Computed values

We ran r²SCAN on Cd7Ge in P4/mmm, #123 and found that its formation energy from the elements is 0.10 eV atom⁻¹.
As measured, K2SnCl6 (Fm-3m) has a formation enthalpy of -1477 kJ/mol (298 K). We ran r²SCAN on tetragonal potassium hexachlorostannate and found that its formation energy from the elements is -1.71 eV atom⁻¹.
We ran rev-vdW-DF2 on Zr2WAlN4 in Cm, #8 and found that its formation energy from the elements is -1.16 eV atom⁻¹.
When MnOsPtGa in F-43m is calculated with PET-OMat-S (machine-learned potential) (remark: not the ground state), the formation energy from the elements is -0.19 eV atom⁻¹.